Calculated properties

At the B2GP-PLYP-D3(BJ)//ωB97X-D3(BJ) level, the electron-induced heterolytic cleavage SOF<sub>2</sub> → SF<sub>2</sub>⁺ + O⁻ in the gas phase (remark: not checked against measurements) shows a thermochemical threshold E<sub>th</sub>(0 K) of 14.02 eV.
At the PBEsol on rescaled RPBE geometries level, interstitial O (O<sub>i</sub>) in cobalt (Co) (P6<sub>3</sub>/mmc) (ferromagnetic state, energetically preferred site, 6-fold Co-coordinated O, H<sub>2</sub>O as O source and H<sub>2</sub> as by-product) (remark: the same calculation in RPBE missed its lab check on heats of solution) shows a solution energy E<sub>sol</sub> excluding zero-point energy of 2.52 eV and a dissolution energy with RPBE zero-point correction of 2.30 eV.
At the transition-state theory on optB88-vdW//r2SCAN+rVV10 level, (2,4-dimethylpentadienyl)(ethylcyclopentadienyl)ruthenium adsorbed on a full inhibitor layer of bis(dimethylamino)dimethylsilane (bound by SiMe2(NMe2)2 + H* → SiC4H12N* + C2H7N; 2.1 per nm²) on amorphous SiO2 with 4.1 OH per nm² (1.45 nm² cell, gas at 10 Pa) (remark: not checked against measurements; one patch of a glass that a learned potential made; the slab has a lower form; with estimated vibrations) shows a log₁₀ of the equilibrium fractional surface coverage of the undissociated molecule at 250 °C, reactions excluded of -5.1.
At the LC-ωPBE-D3(BJ)/SMD//B3LYP-D4 level, the aqueous cleavage of the Zn-O bond of Zn(OH)(H2O)2-OSn(OH)3 (a cluster model of an oxide of In, Ga, Zn or Sn, such as IGZO or ITO) by HF with H3O⁺ (3 further explicit waters, etchant at 1 mol/L, its parts already together, a path on which the metal first binds the new group) (remark: this method missed its lab check; the change with temperature is unreliable; the metal has fewer neighbors than in many solids, so may react far more easily than its film; the metal may hold too few waters; ωB97M-V's barriers on metals are below measured ones; forms with a further bridge, which can be much lower, were left out) shows a log10 of the Eyring rate constant per bond (s⁻¹) at 80 °C and 1 M preassociated etchant of 10.4.
According to hybrid DFT (HSE06), one F atom replacing one O atom in a-In<sub>2</sub>O<sub>3</sub> (at an O site with original In–O bond lengths of 2.12, 2.12, 2.18 and 2.25 Å) (remark: a learned potential made the glass; not checked against measurements; one site in one model; the ion has left its site, so it's more like an interstitial near a neutral vacancy) has a (+1/-1) CTL below the CBM of -1.45 eV.
According to harmonic transition-state theory on optB88-vdW//rev-vdW-DF2, the reaction cyclo[C(CH2CH3)CH2CH2CH2CH]* → cyclo[C(CH2CH3)CH2CH2CHCH]* + H* on Rh(211) (remark: the same calculation in rev-vdW-DF2 missed its lab check on barriers) has a log10 of the forward rate coefficient in s⁻¹ at 200 °C of 10.2, a log10 of the forward rate coefficient in s⁻¹ at 300 °C of 10.7, a log10 of the forward rate coefficient in s⁻¹ at 400 °C of 11.1, a log10 of the site-normalized backward rate constant in s⁻¹ at unit coverages, 300 °C of 7.1 and a base-10 logarithm of the reactive sticking coefficient at 300 °C of 0.0.
According to r2SCAN-D4/SMD//B3LYP-D4, the aqueous oxidation of the Si-Si bond of SiH-Si at a corner of a ten-atom cage cut from silicon and capped with H, as on a (111) face (a cluster model of silicon) by HO2⁻ (with 3 extra water molecules treated explicitly, 1 mol L⁻¹ etchant, oxidation via a multistep mechanism) (remark: this method missed its lab check) has a complexation free energy at 25 °C (reactant complex minus separated reactants) of 28.1 kJ mol⁻¹, a first transition-state free energy referenced to the reactants at infinite separation (silicon–oxygen bond formation, 25 °C) of 33.7 kJ mol⁻¹, a G<sub>rel</sub> (intermediate, scissile bond intact, 25 °C, zero at separated reactants) of 12.1 kJ mol⁻¹, a relative free energy ΔG of transition state 2 (Si–O formation with rupture of Si–Si and O–O) at 25 °C with the separated reactants taken as zero of 17.2 kJ mol⁻¹ and a free energy of the product complex with respect to the isolated reactants at 25 °C of -455.1 kJ mol⁻¹.
At the rev-vdW-DF2//r2SCAN+rVV10 level, RuCp2 adsorbed on bare α-MoO3(010) (molecular adsorbate, areal density 0.77 nm⁻²) (remark: not checked against measurements; the gap nearly closes, so it's sensitive to the cell and method) shows an E<sub>slab</sub>+ads − E<sub>slab</sub> − E<sub>ads</sub>,free of -0.77 eV.
According to HSE06 (partly with r2SCAN force constants) + T-matrix and Boltzmann transport, a Zr-on-Ga substitution (ZrGa) in wurtzite gallium nitride (P6<sub>3</sub>mc) (q = +1, defect density 1×10²⁰ cm⁻³, without phonon-carrier scattering, orientational average) (remark: the same calculation in r2SCAN missed its lab check on dopants that give free carriers; the defect's scattering is probably a little low; from a small supercell, whose images affect the defect strongly) has a lattice thermal conductivity κ<sub>L</sub> at 300 K including only the force-constant perturbation of the defect of 165 W/m-K.
According to HSE06 + Boltzmann transport with a constant relaxation time, LaCu<sub>2</sub>Sn<sub>2</sub> (P4/nmm) (r²SCAN geometry) (remark: the same calculation in r2SCAN missed its lab check on Hall coefficients for a constant mean free path) has an ordinary Hall coefficient R<sub>0</sub> at 295 K in a weak field parallel to a (negative for electron-like carriers) of 2.73 ×10⁻¹⁰ m³/C, a 295 K low-field ordinary Hall coefficient (B along c, electrons negative, holes positive) of 1.79 ×10⁻¹⁰ m³/C and an ordinary Hall effect (OHE) coefficient averaged over orientations at 295 K (weak field, negative for electrons) of 2.42 ×10⁻¹⁰ m³/C.
At the r2SCAN+rVV10 level, the reaction SiH3(g) + Cl* → SiH3Cl(g) (abstraction by a radical) at a surface Si atom on Cl-Si(111) surface (1.15 nm² supercell) (remark: its k-points omit Γ, so the gap may be too wide) shows an energy of the slab's lowest unoccupied state relative to the vacuum level after reaction and removal of any gas-phase product of -4.88 eV.
At the r2SCAN+rVV10 level, a Pca2_1 HfO<sub>2</sub> (101) slab in vacuum (8 cation layers) (c as the polar axis, uptake of 1 NH<sub>3</sub> per surface in a 36 Å² cell) (remark: the same calculation in HSE06 missed its lab check; it may have no barrier to the lower form; sensitive to the arrangement of H; only metastable; the k-mesh can miss a band edge) shows an ionization energy from the bulk VBM at the positive polar surface of 5.44 eV and an ionisation energy from the bulk band edge (polarisation's negative face) of 7.69 eV.
At the HSE06 on r2SCAN geometries level, an O atom (neighbours Ga at 1.81 Å (which has 4 O), Zn at 1.93 Å (5 O), Zn at 2.01 Å (3 O); 2.6 Å from the defect) at interstitial H (charge -1; as H on metal; nearest metals Zn at 1.6 Å, Zn at 1.8 Å, Ga at 2.6 Å, Zn at 2.7 Å and In at 3.2 Å) in amorphous InGaZnO4 (remark: such values missed their lab check; a learned potential made the glass; usually not the lowest form at this charge) shows a C_Q (e²qQ/h) of ¹⁷O of 4.79 MHz and an EFG asymmetry parameter η of 0.78.
According to DFT (r2SCAN), an O atom (bonded to 2 Ga and 1 Zn; to 1 Ga and 2 Zn without the defect; 2.66 Å from the defect) at an O vacancy holding one H (charge -1; as H on metal; the missing O was bonded to 2 In and 2 Zn; nearest metals In at 1.7 Å, Zn at 1.9 Å, Zn at 2.0 Å, Zn at 2.6 Å and Zn at 3.3 Å) in amorphous mixed oxide of indium, gallium and zinc in the atomic proportions 1:1:2 (remark: such values missed their lab check; a learned potential made the glass; it may ionize in a larger cell; metals trap two of the electrons, and in HSE06 such forms are almost never as stable as charge +1; includes a lasting rearrangement of the glass; the sign means little, as η is near 1) has a C_Q (e²qQ/h) of ¹⁷O of 4.42 MHz and an EFG asymmetry parameter η of 0.92.
According to r2SCAN-D4//PBE0-D3(BJ), the gas-phase reaction SiCl3(NiPr2) → SiHCl3 + iPrN=CMe2 (remark: not checked against measurements) has an enthalpy change of the reaction at 298 K of 133.0 kJ mol⁻¹.
According to transition-state theory on r2SCAN+rVV10, the reaction Mo(CO)5* + H2 → Mo(CO)5(H2) (which leaves the surface) on Mo(CO)₅* on a-Ta₂O₅ (4.7 OH/nm², formed via Mo(CO)₆ → Mo(CO)₅* + CO) (surface cell area 1.27 nm², p = 10 Pa) (remark: not checked against measurements; one patch of a glass that a learned potential made; the slab has a lower form) has a log10 of the desorption rate constant of the gaseous product in s⁻¹ at 250 °C of 11.6 and a log10 of the reaction probability at 250 °C of -7.2.
At the PBE0-D3(BJ)//ωB97X-D3(BJ) level, the gas-phase dissociative electron attachment e⁻ + SiMe3(NEtMe) → SiMe3 + NEtMe⁻ (remark: not checked against measurements) shows a thermochemical threshold E<sub>th</sub>(0 K) of 3.31 eV.
According to transition-state theory on ωB97M-V//r2SCAN+rVV10, the reaction Hf-N-H* + Si2Cl6 → Hf-N-Si(SiCl3)Cl2* + HCl (next cycle's ligand exchange; following N-H* + HfCl4 → N-HfCl3* + HCl and then N-HfCl3* + NH3 → N-HfCl2(NH2)* + HCl and then N-HfCl2(NH2)* + NH3 → N-HfCl(NH2)2* + HCl and then N-HfCl(NH2)2* + NH3 → N-Hf(NH2)3* + HCl; the grafted Hf is bonded to one N and two NH2 of the surface; SiCl3 = trichlorosilyl) on β-Si3N4(0001) with 6.0 NH2 and 6.0 NH per nm² (1.50 nm² cell) (remark: r2SCAN+rVV10 missed its lab check on barriers; a higher saddle may lie on the way; a lower path may exist; the products lie above the transition state) has a log10[k(100 °C)/s⁻¹], starting from the adsorbed state of 5.5, a log10[k(200 °C)/s⁻¹], starting from the adsorbed state of 7.0, a log10[k(300 °C)/s⁻¹], starting from the adsorbed state of 7.9 and a log10[k(400 °C)/s⁻¹], starting from the adsorbed state of 8.6.
According to hybrid DFT (HSE06), an unsaturated bond on a Ga atom bonded to three N atoms, close to the interface of SiO<sub>2</sub> on the polar faces of Al<sub>0.25</sub>Ga<sub>0.75</sub>N (0.6 Å into the Al0.25Ga0.75N from interface 1, the metal face, (0001), of Al0.25Ga0.75N against SiO2, total charge 0, reaction: Ga• + HCl → Ga-Cl + H) (remark: one path at one site in one model; the released atom ends up bonded, not free; an end point may not be fully relaxed; may include a change elsewhere in the stack; more than one step, with one saddle converged; not checked against measurements) has an activation energy for the reverse reaction, E<sub>a</sub>,r of 0.99 eV.
At the DFT (r2SCAN) level, near-interface Sn_In plus H in an a-Al<sub>2</sub>O<sub>3</sub>/a-In<sub>3</sub>GaZn<sub>2</sub>O<sub>8</sub> stack (2.4 Å deep in a-In<sub>3</sub>GaZn<sub>2</sub>O<sub>8</sub>, measured from interface 1) (remark: one site in one model; shallow levels aren't counted) shows an equilibrium charge state over the entire bandgap of amorphous In<sub>3</sub>GaZn<sub>2</sub>O<sub>8</sub> of 2 e.
According to ωB97M-V//ωB97X-D3(BJ), gaseous MoH2F (name: fluorodihydridomolybdenum) has a Mo 4d AO contribution to the ionized MO (vertical ionization) of 72 %, a Mo 5s AO contribution to the ionized MO (vertical ionization) of 13 %, a F 2p AO contribution to the ionized MO (vertical ionization) of 9 %, a proportion of the orbital vacated on vertical ionisation lying outside the occupied shells of the free atoms of 5 % and a root-mean-square orbital radius r<sub>rms</sub> of the electron removed by vertical ionization of 1.3 Å.
According to DFT (r2SCAN), O-site-doped ZnO (P63mc, [H]/([H]+[O]) = 6.25%, N_H = 2.6×10²¹ cm⁻³) (periodic doping, neutral charge state, lattice vectors held at pristine r2SCAN values, 3m symmetry at the dopant, SOC off) (remark: the same calculation in HSE06 missed its lab check; another form is close in energy, and other methods may prefer it; the mass is rough, as the band is strongly mixed) has an electron effective mass from the plasma frequency of 1.14 m_0 and a bare plasma energy of 1.79 eV.
At the r2SCAN molecular dynamics level, the recoil ejection of OH from the surface of hydroxylated monoclinic ZrO2(-111), with 4.5 bridging OH per nm² (OH recoiling as a unit along the outward normal, bound to the surface by 2 O–Zr bonds, its O initially 0.39 Å below the uppermost atom, 1.33 nm² supercell at 0 K) (remark: not checked against measurements; the fragment may still share charge with the slab where its flight was stopped) shows a residual outward E<sub>trans</sub> of escaped OH (est., E<sub>recoil</sub> = 6.595 eV) of 0.17 eV.
According to DFT (LDA), wurtzite AlN co-doped with Mg (8.33% of cation sites) and Hf (8.33% of cation sites) ((0001) growth plane, +3% biaxial strain, disorder represented by a single quasi-random Al<sub>40</sub>Mg<sub>4</sub>Hf<sub>4</sub>N<sub>48</sub> supercell) (remark: not checked against measurements) has a unit-cell edge length a of 3.249 Å and a c of 4.817 Å.